When Sb substituting for Po in Cs2PoCl2Br4 [I4/mmm] (1 in 4) is calculated with r2SCAN, the total magnetic moment per cell is 1 μ_B and the max. atomic spin moment ms is 0.185 μ_B. We ran PBEsol on neutral Sc on the Co site (Sc_Co) in tetragonal Sc3CoZn2 [P4/mmm, tetragonal] (calculated in a cell of 24 atoms) (remark: doubtful) and found that its total magnetic moment per cell is 0.000 μ_B. When neutral Ti on the Si site (Ti_Si) in tetragonal TiRh2Si [I4/mmm, tetragonal] (32-atom cell, chemical potentials of the pure elements) is calculated with r2SCAN+SOC (remark: doubtful: it includes the strain energy of another functional's geometry), the formation enthalpy is 0.8 eV. We ran PBEsol on rhombohedral K5LiSbAs [R3m, rhombohedral] and found that its mass density is 2.416 g cm⁻³, its ⟨dNN⟩ is 3.125 angstrom, its a-axis lattice constant is 5.799 angstrom, its lattice parameter c is 28.26 angstrom, its average distance from Sb to the nearest atom is 2.654 angstrom and its average distance from As to the nearest atom is 2.434 angstrom. We ran r2SCAN on a Ti-for-Nb substitution (Ti_Nb) (site 1 of 3) in trigonal Nb10Ga6C [P-31m, trigonal] (substituted fraction x = 1/30) and found that its DOS within ~0.4 eV of EF is 0.541 states/eV per atom. We ran PET-OMat-S (machine-learned potential) on ErPt [Pnma] and found that its mean atomic volume is 22 Å^3/atom. When tetragonal Pt2NiAg [P4/mmm, tetragonal] is calculated with r2SCAN-L, the DOS within ~0.2 eV of EF is 0.807 states/eV per atom, the mean magnitude of the group velocity on the Fermi surface is 4.012 10⁵ m/s, the spin polarization near the Fermi level is -48.00 % and the max. atomic spin moment ms is 0.879 μ_B. We ran r2SCAN+D3(BJ)-ATM+SOC on a (100)-oriented orthorhombic V5Ge surface [Cmmm, orthorhombic] (d_slab = 8.2 Å) and found that its DOS within ~0.2 eV of EF is 0.926 states/eV per atom.